r2SCAN meta-GGA run on zinc sulphide (Cm, #8), neutral missing zinc atom (site 1 of 5), 30-atom cell, S-rich (remark: doubtful: it includes the strain energy of another functional's geometry) finished: formation energy = 2.57 eV
PET-OMAD-S (machine-learned potential) run on Pd2Ni2GeSi3 (Pm, #6), neutral germanium self-interstitial, 32-atom cell, from the pure elements finished: formation energy = 2.39 eV
rSCAN run on Ba3SrSi8 (R32, #155), neutral hydrogen interstitial defect, 24-atom cell, from the pure elements (remark: doubtful: it includes the strain energy of another functional's geometry) finished: formation energy = 0.22 eV
MACE-MPA-0 (machine-learned potential) run on pentatantalum trisilicide (Fmmm, #69), neutral missing silicon atom (10-fold site), 32-atom cell, Si-rich finished: formation energy = 4.23 eV
SevenNet-0 (machine-learned potential) run on HfTiSe2Te2 (P3m1, #156), neutral antisite titanium on the tellurium sublattice (next to 3 Ti), 24-atom cell, from the pure elements (remark: doubtful: it includes the strain energy of another functional's geometry) finished: formation energy = 2.07 eV
DFT (PBEsol) run on rock-salt tantalum monocarbide (Fm-3m, #225), neutral missing carbon atom, 32-atom cell, Ta-rich finished: formation energy = -0.68 eV
DFT (PBE) run on SnSi4C3Ge2 (Cm, #8), neutral missing carbon atom (site 1 of 3), 30-atom cell, from the pure elements finished: formation energy = 1.49 eV
r2SCAN+D4 run on Na6Cl5Br (C2/m, #12), neutral antisite bromine on the chlorine sublattice (site 1 of 3), 36-atom cell, from the pure elements (remark: doubtful: it includes the strain energy of another functional's geometry) finished: formation energy = 0.43 eV